Calculated properties

When Fr2CaZnI6 in P-3m1 is calculated with hybrid DFT (HSE06), the theoretical minimum direct energy gap is 3.133 eV. We ran DFT-LDA on tetragonal AgAcOSe in No. 129 (+0.5% biaxial strain in the (110) plane) and found that its strain-induced change in total energy is 0.343 meV atom⁻¹ and its average in-plane stress (tensile positive) is 0.649 GPa. We ran DFT-LDA on rhombohedral ThOHCl in No. 166 and found that its theoretical minimum direct energy gap is 3.824 eV. We ran hybrid DFT (HSE06) on tetragonal TiMgCs2Te4 in No. 121 and found that its theoretical minimum direct energy gap is 2.253 eV and its directional harmonic mean hole mass ⟨1/mh*⟩⁻¹ is 1.169 m_e. We ran hybrid DFT (HSE06) on monoclinic Sr3Ba3Se2Te4 in No. 5 (remark: doubtful: it includes the strain energy of another functional's geometry) and found that its E_mix (ref. Sr3SeTe2 and Ba3SeTe2, both Immm) is 12.41 meV atom⁻¹. We ran DFT (r2SCAN) on cubic RhRuHf2 in No. 225 and found that its resistivity ρ at 300 K is 21.9 micro-ohm cm. When trigonal Mg2SiO4 in No. 164 (-1.2% uniaxial strain along [1-100]) is calculated with rigid-ion Morse (force field), the strain-induced change in total energy is 0.533 meV atom⁻¹ and the applied uniaxial stress (σ > 0 for tension) is -1.358 GPa. When monoclinic Y2Ge2O7 in No. 12 is calculated with DD-RSH-CAM, the theoretical minimum direct energy gap is 7.939 eV. When monoclinic ZnHg2CdTe2S2 in No. 8 is calculated with SOGGA11-X (remark: doubtful: it includes the strain energy of another functional's geometry), the E_mix (ref. CdHg2ZnTe4 and CdHg2ZnS4, both Cm) is 57.43 meV atom⁻¹. We ran DFT (r2SCAN) on tetragonal RuNb2 in No. 123 and found that its minimum optical phonon frequency ω_min at the Γ point (imaginary modes negative) is 77.10 cm^-1. We ran r2SCAN+SOC on tetragonal ZnCuTi4 in No. 123 and found that its volume per atom is 15.6 Å^3/atom. When Sc2Si3Ge in R-3m (on the lattice of Sc2Al3Ge) is calculated with DFT-LDA, the theoretical band gap is 0.00 eV. When Cs2CdCl3I in I4mm is calculated with DFT-LDA, the volume per atom is 34.1 Å^3/atom. We ran DFT (r2SCAN) on monoclinic AlIn3NAs3 in No. 8 and found that its volume per atom is 22.9 Å^3/atom. We ran GFN1-xTB (tight binding) on rhombohedral Ge3Sn6C in No. 160 and found that its volume per atom is 25.9 Å^3/atom. We ran rVV10 on hexagonal Mo2HfWS8 in No. 187 and found that its elastic constant C33 is 55.66 GPa, its elastic constant C44 is 9.60 GPa and its Poisson's ratio (Voigt–Reuss–Hill average) is 0.279. When orthorhombic SnCuScS3 in No. 40 is calculated with PET-OMat-S (machine-learned potential), the formation enthalpy is -0.99 eV atom⁻¹. We ran OFR2 on orthorhombic Ru2TaTi in No. 63 and found that its theoretical band gap is 0.00 eV. We ran PET-OMAD-S (machine-learned potential) on orthorhombic PtTiSi in No. 62 and found that its volume per atom is 14.5 Å^3/atom. When orthorhombic AlWTa in No. 42 is calculated with r2SCAN+SOC, the formation enthalpy is -0.11 eV atom⁻¹. We ran AM05 on rhombohedral SnSc2Se in No. 166 and found that its density of states within about 0.2 eV of the Fermi energy is 0.684 states/eV per atom and its avg. Fermi velocity vF is 3.378 10⁵ m/s. When tetragonal Al3Sc5N8 in No. 99 is calculated with DFT (r2SCAN), the minimum optical phonon frequency ω_min at the Γ point (imaginary modes negative) is 36.18 cm^-1. We ran HISS on SnGe2Si2 in Imm2 and found that its theoretical band gap is 0.77 eV. When orthorhombic NiPtGe2 in No. 26 is calculated with N12, the density of states within about 0.2 eV of the Fermi energy is 0.295 states/eV per atom. We ran DFT (PBEsol) on trigonal Bi2BaO6 in No. 162 and found that its long-wavelength refractive index n∞ averaged over polarisation directions is 2.094. We ran MACE-MPA-0+D3(BJ) (machine-learned potential) on orthorhombic Al2In2NP3 in No. 38 (-4.5% biaxial strain in the (001) plane, other dimensions held) (remark: without LO-TO splitting) and found that its ω_max(Γ) is 680 cm^-1. When monoclinic ZrHfCa2SbP3 in No. 6 (-0.5% biaxial strain in the (001) plane) is calculated with PET-MAD-S 1.6 (machine-learned potential) (remark: without LO-TO splitting), the ω_max(Γ) is 315 cm^-1. When tetragonal PtPdRh8 in No. 83 is calculated with MACE-MPA-0 (machine-learned potential), the formation enthalpy is 0.02 eV atom⁻¹. We ran DFT (r2SCAN) on triclinic ZrSc2Ba3S5O4 in No. 1 and found that its directional harmonic mean hole mass ⟨1/mh*⟩⁻¹ is 0.901 m_e and its highest Γ-point phonon frequency of the simulation cell is 675.0 cm^-1. We ran AM05 on YMn2Hg in R3m (remark: doubtful: a missing or small moment may come from starting with too little spin, or none) and found that its density of states within about 0.2 eV of the Fermi energy is 1.107 states/eV per atom, its avg. Fermi velocity vF is 1.885 10⁵ m/s and its maximum local spin moment is 0.000 μ_B. We ran MACE-MPA-0 (machine-learned potential) on monoclinic ZnMgCdSSe2 in No. 9 (-0.75% uniaxial strain along [010]) and found that its volume per atom is 25.5 Å^3/atom. When Zn3AsBr3 in Pm is calculated with DFT-LDA, the directional harmonic mean hole mass ⟨1/mh*⟩⁻¹ is 0.260 m_e.